DFT results

CaRh2GaSi (No. 107)
functional: DFT-PBEsol
near-Fermi-level density of states (DOS, window half-width ≈ 0.2 eV): 0.411 states/eV per atom
VRH shear modulus G: 57.60 GPa
E_VRH: 148.3 GPa
second-order elastic constant C11: 187.7 GPa
second-order elastic constant C12: 93.96 GPa
second-order elastic constant C13: 80.44 GPa